crystal, symmetry, case, method, result
triclinic Sn3Ti2SSe9, P1, "neutral S_Se center (site 8 of 9), 30-atom cell, from the pure elements", rVV10, formation energy -0.44 eV
Ag3Sn, P63/mmc, "neutral Sn-on-Ag antisite, 24-atom cell, Sn-rich", PBEsol, formation energy 0.55 eV
SrAg3Ga9, P-1, "neutral Ga vacancy (10-fold site), 26-atom cell", HSE12s, density of states within about 0.4 eV of the Fermi level 0.279 states/eV per atom
MgCd2Zn2S5, Cm, "(010) surface, 7.9 Å film", HSE06, calculated smallest direct gap 3.294 eV